{"compound": "Ti2RuMoN2", "space_group": "Imm2", "method": "r2SCAN+D3(BJ)+SOC", "E_f [eV per atom]": -0.9}
{"compound": "CaTiN2", "space_group": "Pmmn, no. 59", "method": "DFT-LDA", "E_f [eV per atom]": -2.0}
{"compound": "Hf3VPt4", "space_group": "I4mm", "method": "DFT (PBEsol)", "E_f [eV per atom]": -0.7}
{"compound": "MoCoAl2", "space_group": "P4/mmm, no. 123", "method": "TM", "remark": "not the ground state; doubtful", "E_f [eV per atom]": -0.2}
{"compound": "Tl3Ga3SSe5", "space_group": "Cm, no. 8", "method": "BEEF-vdW", "remark": "doubtful: it includes the strain energy of another functional's geometry", "E_f [eV per atom]": -0.3}
{"compound": "MgZr3As", "space_group": "Pm-3m, no. 221", "method": "DFT (PBEsol)", "E_f [eV per atom]": -0.1}
{"compound": "VHf2S3Se3", "space_group": "P3m1, no. 156", "method": "HSE06 hybrid DFT", "remark": "doubtful: it includes the strain energy of another functional's geometry", "E_f [eV per atom]": -1.4}
{"compound": "Cr2Ir5Au", "space_group": "I4/mmm", "method": "MACE-MPA-0 (machine-learned potential)", "E_f [eV per atom]": 0.0}
{"compound": "IrInO4", "space_group": "P21/c, no. 14", "method": "rMS-RPBEl", "remark": "doubtful: it includes the strain energy of another functional's geometry", "E_f [eV per atom]": -0.8}
{"compound": "Ag8Ga", "space_group": "I4/mmm, no. 139", "method": "SevenNet-l3i5 (machine-learned potential)", "E_f [eV per atom]": 0.0}
{"compound": "AlIn3Te4", "space_group": "Pm-3m, no. 221", "method": "HSE06 hybrid DFT", "E_f [eV per atom]": -0.3}
{"compound": "NaAlSbH", "space_group": "R3m", "method": "PET-MAD-S 1.6 (machine-learned potential)", "E_f [eV per atom]": -0.3}
{"compound": "Mo3Se2Te4", "space_group": "P3m1", "method": "r2SCAN+rVV10", "E_f [eV per atom]": -0.4}
{"compound": "AgRbK2OI2", "space_group": "I4mm, no. 107", "method": "r2SCAN+D3(BJ)", "E_f [eV per atom]": -1.3}
{"compound": "K3Cu3As2", "space_group": "R-3m", "method": "PET-OMAD-S (machine-learned potential)", "E_f [eV per atom]": -0.3}
{"compound": "KRb3Tl4S4", "space_group": "P3m1", "method": "DFT (PBEsol)", "E_f [eV per atom]": -0.7}
{"compound": "CsNaH4N2", "space_group": "Pm, no. 6", "method": "rMS-RPBEl", "remark": "doubtful: it includes the strain energy of another functional's geometry", "E_f [eV per atom]": -0.2}
{"compound": "PdNiSi", "space_group": "P4/nmm, no. 129", "method": "r2SCAN meta-GGA", "E_f [eV per atom]": -0.7}
{"compound": "AlCoMoNi", "space_group": "Pmmm, no. 47", "method": "DFT (PBEsol)", "E_f [eV per atom]": -0.1}
{"compound": "Cs4Zn2SnSi", "space_group": "Amm2, no. 38", "method": "SevenNet-l3i5 (machine-learned potential)", "remark": "doubtful: it relaxed to a cell whose proportions differ from the given one's by over 8%", "E_f [eV per atom]": -0.1}
{"compound": "Al8Cu3Ir", "space_group": "P422, no. 89", "method": "DFT (PBEsol)", "E_f [eV per atom]": -0.3}
{"compound": "NiW3B4", "space_group": "Cm, no. 8", "method": "HSE06 hybrid DFT", "E_f [eV per atom]": -0.3}
{"compound": "ScNb3Zr2", "space_group": "P-62m", "method": "r2SCAN+SOC", "E_f [eV per atom]": 0.2}
{"compound": "Ta3TiW4", "space_group": "P4/mmm", "method": "LAK", "E_f [eV per atom]": 0.0}
{"compound": "SrCu3Zn2", "space_group": "P6/mmm, no. 191", "method": "r2SCAN+rVV10", "remark": "doubtful: it includes the strain energy of another functional's geometry", "E_f [eV per atom]": -0.1}
{"compound": "BaSnS3", "space_group": "R-3c, no. 167", "method": "HSE06 hybrid DFT", "E_f [eV per atom]": -1.1}
{"compound": "TiSiS4", "space_group": "I41/amd, no. 141", "method": "DFT (PBEsol)", "E_f [eV per atom]": -0.9}
{"compound": "NaAgCaSnS4", "space_group": "I-4, no. 82", "method": "PBEsol+D3", "remark": "doubtful: it includes the strain energy of another functional's geometry", "E_f [eV per atom]": -0.9}
{"compound": "CaY2SbN", "space_group": "P4/mmm, no. 123", "method": "DFT (PBEsol)", "E_f [eV per atom]": -1.1}
{"compound": "Ti3Pt2PdCu2Al", "space_group": "Amm2, no. 38", "method": "r2SCAN+rVV10+SOC", "remark": "doubtful: it includes the strain energy of another functional's geometry", "E_f [eV per atom]": -0.7}
{"compound": "LaSb2O4I", "space_group": "P4/mmm", "method": "DFT-LDA", "E_f [eV per atom]": -2.3}
{"compound": "Cs2SrZn2Se4", "space_group": "C2/m, no. 12", "method": "optB88-vdW", "E_f [eV per atom]": -1.3}